DFT results

Task: estimate the r²SCAN result for Pb_Si in α-quartz SiO2 (space group No. 154) (charge 0, atom: O with 1 Si at 1.62 Å and 1 Pb at 2.01 Å, 2.0 Å from the defect).
Answer: ground-state Bader charge of O -1.33 e and shift in the QTAIM atomic charge of O from its value in the defect-free crystal 0.29 e

Q: What does r²SCAN on r²SCAN+rVV10 geometries give for a surface O atom (bonded to 2 Hf, and to Hf of the adsorbate; level with the adsorbate-free surface's top heavy atom) beside the adsorbed product of the step HfCp(NMe2)3 → Hf(C5H5)(NMe2)2* + NMe2* on clean (-111) face of HfO2 in the monoclinic phase (θ = 0.76 nm⁻²) (remark: the product may have lower forms)?
A: The Bader charge on O in the ground state is -1.26 e and the Bader charge on O in the core-hole state, including the charge of the hole is -0.77 e.

Task: estimate the r²SCAN result for interstitial Ni in alpha-Al2O3 (space group R-3c) (charge 0).
Answer: average partial charge from Bader analysis of 2 oxygen atoms 1.8 Å away from the defect center -1.58 e, average partial charge from Bader analysis of 2 aluminum atoms 2.2 Å away from the defect center 2.48 e, average partial charge from Bader analysis of 2 oxygen atoms 2.2 Å away from the defect center -1.67 e, Bader charge of one Al atom 2.3 Å from the defect center 2.50 e, average partial charge from Bader analysis of 2 aluminum atoms 2.5 Å away from the defect center 2.52 e and Bader charge of one O atom 2.6 Å from the defect center -1.68 e